Calculated properties

- (101) face of α-cristobalite (SiO2) bearing 4.9 single silanols (≡Si–OH) per square nanometre, reaction O-Y(C5H5)2* + H2O → O-Y(C5H5)(OH)* + CpH (co-reactant's ligand exchange; following O-H* + YCp3 → O-Y(C5H5)2* + CpH; the grafted Y is bonded to one O and one OH of the surface), in-plane supercell area of 1.63 nm²: rev-vdW-DF2//r2SCAN+rVV10 (remark: r2SCAN+rVV10 missed its lab check on barriers) forward barrier from the adsorbed state 0.85 eV, TS energy relative to isolated reactants -0.08 eV, reverse energy barrier from the product state before desorption 0.25 eV
- H-terminated Ge(001)-(2×1), reaction H* + H* → H2(g) (recombinative desorption) at neighbouring atoms of two dimers in one row (Ge-H and Sn-H), A = 2.56 nm² per surface cell: r2SCAN+rVV10 (remark: this method missed its lab check on barriers) forward activation energy 1.33 eV, energy barrier of the reverse surface reaction, from adsorbed products 0.18 eV
- hydroxylated wurtzite ZnO(10-10), with 3.0 terminal OH, 3.0 bridging OH and 3.0 H2O per nm², reaction O-H* + SiH2Cl2 → O-SiH2Cl* + HCl (first ligand exchange), 1.34 nm² cell: ωB97M-V//r2SCAN+rVV10 (remark: r2SCAN+rVV10 missed its lab check on barriers; a higher saddle may lie on the way) Ea (relative to the adsorbed state) 0.86 eV, ETS relative to separated reactants -0.23 eV, reverse activation energy from an intermediate 0.96 eV, energetic span δE, max(Ej − Ei) with state j after state i, desorption included 0.86 eV
- otherwise clean GaN(10-10), reaction OH* + H* → O* + H2(g) (elimination from an adsorbed fragment; the group's H leaves with the other site's H, and its O atom bonds to that site) at two bonded surface atoms (Ga-OH and N-H), 1.32 nm² cell: HSE06-D3(BJ)//r2SCAN+rVV10 (remark: not checked against measurements) forward activation energy 4.90 eV, reverse activation energy from an intermediate 0.77 eV
- OH- and H-passivated Si(100)-2×1 with one of each per dimer, lined up on opposite sides of the dimer row, reaction O-H* + ZrCp(NMe2)3 → O-Zr(C5H5)(NMe2)2* + HNMe2 (first ligand exchange), in-plane supercell area of 1.18 nm²: HSE06-D3(BJ)//r2SCAN+rVV10 with a ωB97M-V cluster correction (remark: r2SCAN+rVV10 missed its lab check on barriers; a barrierless path may exist; the saddle may be that of another motion) forward barrier, largest rise from a minimum to a saddle point 0.04 eV, TS energy relative to isolated reactants -1.02 eV, Ea,rev, largest minimum-to-saddle rise 0.91 eV, overall barrier height including desorption, max(Ej − Ei) over all states i and later states j 0.25 eV
- Ge(001)-(2×1):H surface, apart from the reacting sites, reaction F* + H* → HF(g) (recombinative desorption) at neighbouring atoms of two dimers in one row (Ge-F and Ge-H), A = 2.56 nm² per surface cell: HSE06-D3(BJ)//r2SCAN+rVV10 (remark: r2SCAN+rVV10 missed its lab check on barriers) forward activation energy 1.94 eV, energy barrier of the reverse surface reaction, from adsorbed products 0.39 eV, energetic span δE, max(Ej − Ei) with state j after state i, desorption included 1.94 eV
- amorphous-phase Hf2Si2O5N2, reaction Hf-O + H2 → Hf-H + H-O of one molecule with one Hf-O bond, attack on Hf (linked to 5 O, 2 N) with O leaving (linked to 1 Si, 2 Hf, at 87° and 108° to the breaking bond), for one representative linkage of 2.33 Å: PBE0-D3(BJ) on r2SCAN+rVV10 geometries (remark: barely checked against measurements; a learned potential made the glass; probably about 0.2 eV too low, to judge by coupled cluster on molecules; the search is unsure in glasses with a metal; includes the molecule's move from another atom, where it may react more easily; the attacked bond doesn't fully break) activation energy relative to the molecule's lowest-energy state next to the bond 1.37 eV
- Si-rich a-SiN:H with 13 at.% H (Si52N56H16 model), reaction Si-H + HBr → Si-Br + H2 of one molecule with one Si-H bond, at the bond with the lowest TS energy found: r2SCAN+rVV10 (remark: barely checked against measurements; the glass is a bond-switching model; probably about 0.2 eV too low, to judge by coupled cluster on molecules; the molecule may have easier ways to react) activation energy relative to the molecule's lowest-energy state next to the bond 0.30 eV
- β-Si3N4(0001) with 6.0 Cl and 6.0 NH per nm², etch step (*N)2(*NH)SiCl + HCl(g) + H2O(g) → (*N)2SiCl2···*NH2 + H2O(g) (HCl adding across the Si-N back bond (to *NH), with H2O as the proton's relay), 1.50 nm² cell: HSE06-D3(BJ)//r2SCAN+rVV10 (remark: r2SCAN+rVV10 missed its lab check on barriers; a higher saddle may lie on the way; a lower path may exist) forward barrier from the adsorbed state 2.12 eV, TS energy relative to isolated reactants 1.53 eV, reverse activation energy from an intermediate 0.46 eV, maximum energy increase from any state to any later state along the reaction path, counting desorption 2.31 eV
- hydroxylated α-Al2O3(0001) slab carrying 15.3 bridging OH groups per square nanometre, reaction O-H* + (O)2Zr(NEtMe)2* → (O)3Zr(NEtMe)* + HNEtMe (later ligand exchange; following O-H* + Zr(NEtMe)4 → O-Zr(NEtMe)3* + HNEtMe and then O-H* + O-Zr(NEtMe)3* → (O)2Zr(NEtMe)2* + HNEtMe; the grafted Zr is bonded to two O and one OH of the surface), in-plane supercell area of 1.37 nm²: r2SCAN+rVV10 (remark: this method missed its lab check on barriers) activation energy Ea 0.10 eV, reverse energy barrier from the product state before desorption 0.75 eV, overall barrier height including desorption, max(Ej − Ei) over all states i and later states j 0.86 eV
- bare monoclinic HfO2(-111), reaction SiH3(NSi2H6) → SiH3* + NSi2H6* (dissociative adsorption), 1.31 nm² cell: rev-vdW-DF2//r2SCAN+rVV10 (remark: r2SCAN+rVV10 missed its lab check on barriers; a higher saddle may lie on the way) forward barrier from the adsorbed state 0.22 eV, TS energy relative to isolated reactants -1.23 eV, barrier ΔE‡ to the back reaction 0.69 eV, overall Ea (max. rise from any state to a later state) 0.22 eV
- bare InP (110) surface, reaction Zn(C2H5)2(g) → ZnC2H5* + C2H5* (dissociative adsorption; ZnC2H5 goes to the P atom and C2H5 to the In atom) at two top atoms that face each other across a trough (bare In and bare P), in-plane supercell area of 1.47 nm²: HSE06-D3(BJ)//r2SCAN+rVV10 (remark: r2SCAN+rVV10 missed its lab check on barriers) forward barrier from the adsorbed state 0.24 eV, TS energy relative to isolated reactants -1.03 eV, barrier ΔE‡ to the back reaction 0.21 eV, overall Ea (max. rise from any state to a later state) 0.24 eV